We ran DD-RSH-CAM on Li on Sr's site in Sr2Zr7O16 (space group R-3) and found that its (2+/1+) CTL above the VBM is 1.84 eV, its (2+/1+) CTL below the CBM is 4.98 eV, its (1+/1−) CTL above the VBM is 2.25 eV and its (1+/1−) CTL below the CBM is 4.57 eV. We ran r2SCAN+rVV10 on the Ge$_{3}$SbSe$_{6}$(10$\bar{2}$) surface (space group P2$_{1}$/m) (Se termination above SbSe$_{2}$) and found that its Se surface-atom displacement along the outward normal, referenced to the slab center is 0.03 angstrom. When BaSrZn$_{3}$ (space group Cmcm) is calculated with r2SCAN+rVV10, the E$_{f}$ is -0.2 eV/atom. When Ta on the Co site (Ta_{Co}) in Sr₂CoTaO₆ (space group Fm-3m, #225) is calculated with r2SCAN with HSE06 band edges (remark: further charges may be stable), the zero-phonon transition energy for hole capture by the q = +1 defect is 3.48 eV, the relaxation energy E$_{rel}$ (hole capture, initial charge +1) is 0.65 eV, the average vibrational quantum for hole capture by a center of charge +1 is 90 meV, the Huang–Rhys factor S (lower bound, hole capture, q = +1) is 7.2, the classical barrier for nonradiative hole capture in charge state +1 is 3.11 eV and the emission maximum assuming radiative hole capture by a center of charge +1 is 2.84 eV. We ran r2SCAN with HSE06 band edges on a sulfur monovacancy in Ag$_{2}$Al$_{2}$SeS$_{3}$ (space group C2) (growth environment most conducive to this defect, lattice site 4c (0.25, 0.27, 0.7)) and found that its energy of formation for net charge +2 with the electron chemical potential at the VBM is 0.17 eV, its energy of formation for net charge 0 with the electron chemical potential at the VBM is 1.96 eV, its energy of formation for net charge -1 with the electron chemical potential at the VBM is 4.46 eV and its energy of formation for net charge -2 with the electron chemical potential at the VBM is 7.52 eV. When a fluorine substitutional on sulfur in Cu$_{6}$SnWS$_{8}$ (space group F$\bar{4}$3m) (Wyckoff 16e, fractional coordinates (0.38, 0.38, 0.38), defect formation energy minimized over allowed chemical potentials) is calculated with r2SCAN with HSE06 band edges, the defect formation energy at mid-gap is 1.12 eV. We ran DD-RSH-CAM on a phosphorus monovacancy in ZnIn$_{2}$SnP$_{4}$ (space group I$\bar{4}$2m) and found that its (1+/0) CTL above the VBM is 0.86 eV, its (1+/0) CTL below the CBM is 0.66 eV, its (0/1−) CTL above the VBM is 0.96 eV and its (0/1−) CTL below the CBM is 0.56 eV. When a tin monovacancy in Zn$_{2}$Sn$_{2}$As$_{3}$P (space group C2) (at the chemical potential limit most favorable to the defect) is calculated with r2SCAN+rVV10 with HSE06 band edges, the energy of formation for net charge +2 with the electron chemical potential at the VBM is 1.98 eV, the energy of formation for net charge +1 with the electron chemical potential at the VBM is 2.04 eV, the energy of formation for net charge 0 with the electron chemical potential at the VBM is 1.84 eV, the energy of formation for net charge -1 with the electron chemical potential at the VBM is 3.23 eV, the energy of formation for net charge -2 with the electron chemical potential at the VBM is 4.38 eV and the energy of formation for net charge -3 with the electron chemical potential at the VBM is 5.40 eV. We ran r2SCAN with HSE06 band edges on Fe on Sc's site in SrCuScS3 (space group Cmcm) (in the growth that favours it most) (remark: further charges may be stable) and found that its energy of formation for net charge 0 with the electron chemical potential at the VBM is 0.97 eV, its energy of formation for net charge -1 with the electron chemical potential at the VBM is 1.83 eV and its energy of formation for net charge -2 with the electron chemical potential at the VBM is 4.22 eV. When a carbon substitutional on oxygen in monoclinic hafnium dioxide (4e (0.43, 0.17, 0.66)) is calculated with r2SCAN with HSE06 band edges, the unpaired electron number in the q = -2 state is 0.00. We ran r²SCAN on a neutral oxygen monovacancy in yavapaiite-type BaSn(PO$_{4}$)$_{2}$ (Wyckoff 4i, x = 0.24, y = 0, z = 0.56, oxygen-rich growth) and found that its unrelaxed E$_{form}$ is 4.96 eV and its change in total magnetic moment is 0.0 μB. We ran r2SCAN+rVV10 on Ga2S3 (space group C2/m) and found that its exfoliation energy is 14.1 meV Å⁻², its E$_{exf}$ is 35 meV atom⁻¹, its exfoliation energy E$_{exf}$ referenced to a more stable stacking sequence is 15.7 meV Å⁻² and its IE (monolayer) is 6.13 eV.